## MgSc2TaS6 (space group C2/m, No. 12)
r2SCAN+rVV10 results
ΔHf: -1.78 eV atom⁻¹